Computed values

[hybrid DFT (HSE06)] Bi3Cl4O4Sm (space group Pmm2, no. 25): ρ = 6.89 g cm⁻³, E_compound − E_competing phases = -14 meV atom⁻¹
[DFT (r2SCAN)] Ga3LiMg5 (space group P63/mcm, no. 193): computed energy band gap = 0.00 eV